{"formula": "ScTiCu4", "sg": "P4/mmm", "xc": "r2SCAN", "remark": "the magnetic order is undecided", "net moment [μB per atom]": 0.00}